Crystal & Case & Method & Remark & Result \\
\hline
gaseous TaH2Cl & name: chlorodihydridotantalum & CCSD(T)//ωB97X-D3(BJ) & not checked against measurements & VIE 8.02 eV; IE_ad 7.76 eV; VEA 0.90 eV \\
gaseous HfCp & name: (cyclopentadienyl)hafnium & r2SCAN-D4//ωB97X-D3(BJ) & not checked against measurements & VIE 5.97 eV; VEA 0.42 eV \\
gaseous TaF5(CO) & name: carbonylpentafluorotantalum & B2GP-PLYP-D3(BJ)//ωB97X-D3(BJ) & not checked against measurements & VIE 14.17 eV; IE_ad (rearranged cation structure) 11.52 eV; VEA 0.26 eV; adiabatic electron affinity (AEA) 1.69 eV; first VDE of the corresponding monoanion 2.75 eV \\
gaseous In(vinyl)3 & name: trivinylindium & ωB97M-V//ωB97X-D3(BJ) & not checked against measurements & VIE 9.27 eV; IE_ad 8.27 eV; VEA 0.04 eV; adiabatic electron affinity (AEA) 0.52 eV; first VDE of the corresponding monoanion 1.25 eV \\
gaseous Mo(EtCp)H2 & name: (ethylcyclopentadienyl)dihydridomolybdenum & r2SCAN-D4//ωB97X-D3(BJ) & not checked against measurements & VIE 7.52 eV; IE_ad (rearranged cation structure) 6.46 eV; VEA 0.75 eV \\
gaseous SiHI & name: iodosilylene & ωB97M-V//ωB97X-D3(BJ) & - & VIE 9.01 eV; IE_ad 8.80 eV \\
gaseous Mn(iPr-amd) & name: (N,N'-diisopropylacetamidinato)manganese & ωB97M-V//ωB97X-D3(BJ) & not checked against measurements & VIE 5.95 eV; IE_ad 5.72 eV; VEA 0.32 eV; adiabatic electron affinity (AEA) 0.48 eV; first VDE of the corresponding monoanion 0.55 eV \\
gaseous Ir(acac)3 & name: tris(acetylacetonato)iridium & B2GP-PLYP-D3(BJ)//ωB97X-D3(BJ) & not checked against measurements & VIE 6.86 eV; IE_ad 6.63 eV \\
gaseous SiF3(StBu) & name: (tert-butanethiolato)trifluorosilane & PBE0-D3(BJ)//ωB97X-D3(BJ) & not checked against measurements & VIE 9.68 eV; IE_ad 9.25 eV; electron affinity (adiabatic, anion in loosely held pieces) 0.99 eV; VDE (fragmented anion, loosely held together) 3.48 eV \\
gaseous WCl5(NEtMe) & name: pentachloro(ethylmethylamido)tungsten & r2SCAN-D4//ωB97X-D3(BJ) & not checked against measurements & VIE 9.18 eV; VEA 3.10 eV; adiabatic electron affinity (AEA) 3.35 eV; first VDE of the corresponding monoanion 3.42 eV \\
gaseous WI2 & name: tungsten diiodide & PBE0-D3(BJ)//ωB97X-D3(BJ) & not checked against measurements & VIE 7.75 eV; IE_ad 7.69 eV; adiabatic electron affinity (AEA) 2.35 eV \\
gaseous SiF3(dmp) & name: (3-dimethylaminopropyl)trifluorosilane & r2SCAN-D4//ωB97X-D3(BJ) & not checked against measurements & VIE 9.41 eV; IE_ad (rearranged cation structure) 7.62 eV \\